Calculated properties

[AM05] Cd5SSe3Te (space group Imm2, #44): CBM effective mass = 0.07 m0
[LDA] Au3TaTe4 (space group P-43m, #215): CBM effective mass = 0.26 m0
[PBEsol+SOC] GaHI (space group Immm, #71): CBM effective mass = 0.29 m0
[PBEsol] InAl2P2Bi (space group Cm, #8): CBM effective mass = 0.07 m0
[r2SCAN] ZnAlGaSe4 (space group I-4, #82): CBM effective mass = 0.20 m0
[r²SCAN+rVV10] InAl2GaO6 (space group Cm, #8): CBM effective mass = 0.32 m0
[r2SCAN] Y4InAl2N7 (space group R3m): CBM effective mass = 0.43 m0
[r2SCAN] K4Ca2Cd2BiSb3 (space group Fmm2): CBM effective mass = 0.13 m0
[MVS] K2Li2SeTe (space group P4mm, #99): CBM effective mass = 0.35 m0
[PBEsol] CdZn5S5Se (space group P3m1, #156): CBM effective mass = 0.15 m0
[PBEsol] K2Sn2TeSe5 (space group P1) (remark: doubtful: it relaxed to a cell whose proportions differ from the given one's by over 8%): CBM effective mass = 0.49 m0
[r²SCAN+rVV10] WMo2STe3Se2 (space group Cm) (remark: doubtful): CBM effective mass = 0.63 m0
[r2SCAN] Sr6PbO8 (space group Fm-3m, #225): CBM effective mass = 0.41 m0
[r2SCAN] Sn6Si5Ge (space group Cm, #8): CBM effective mass = 0.13 m0
[PBEsol] MgHg2Pb2S5 (space group Imm2, #44): CBM effective mass = 0.34 m0
[PBEsol] aluminum niobate (space group F-43m, #216): CBM effective mass = 2.30 m0
[PBEsol] MgZnSi2As4 (space group Pc, #7) (remark: doubtful): CBM effective mass = 0.13 m0
[WC] InAl3PSb3 (space group Pmm2, #25): CBM effective mass = 0.09 m0
[r2SCAN] Lu2GeMoO8 (space group I-4): CBM effective mass = 3.04 m0
[AK13] Na2Li2SSe (space group P4mm) (remark: doubtful): CBM effective mass = 0.56 m0
[HSE06] CsAgCdO2 (space group C2/m): CBM effective mass = 0.40 m0
[rVV10] C2HgN2Te2 (space group P21/c): CBM effective mass = 1.15 m0
[r²SCAN+D3(BJ)-ATM] SrZn2F6 (space group C2/m, #12): CBM effective mass = 0.55 m0
[PBEsol] BaSrGa4O8 (space group F-43m, #216): CBM effective mass = 0.28 m0